First-principles data

[rev-vdW-DF2] RhCl(PF3)2* on CH3-precovered Rh(111), 6.4 CH3 nm⁻², A = 1.57 nm²: shortest bond from adsorbate Rh to surface Rh = 2.61 Å, shortest bond from adsorbate Cl to surface Rh = 2.40 Å, Rh-Cl bond length within the adsorbate = 2.48 Å, longest Rh-P bond length within the adsorbate = 2.19 Å, longest F-P bond length within the adsorbate = 1.60 Å